Calculated properties

formula  system  theory  remark  minimum bond length d(In–O) for In in 4-fold coordination [Å]  longest In–O contact around In in 4-fold coordination [Å]  minimum bond length d(In–O) for In in 6-fold coordination [Å]  longest In–O contact around In in 6-fold coordination [Å]
In2O3 monolayer (α-In2Se3 prototype)  relaxed from a polar start, fourfold metal below and sixfold above  r2SCAN+rVV10  not checked against measurements; the polar form has no barrier to reversal; another form is lower than the polar one  2.00  2.09  2.09  2.36